Calculated properties

Crystal & Theory & Remark & Activation enthalpy at 298 K (one step) [kJ/mol] \\
\hline
gas-phase reaction GaH2(NEt2) → GaH2(NHEt) + C2H4 & ωB97M(2)//ωB97M-V & not checked against measurements & 301.0 \\
gas-phase reaction TeH(NEtMe) → TeH(NHMe) + C2H4 & r2SCAN-D4//PBE0-D3(BJ) & not checked against measurements & 232.8 \\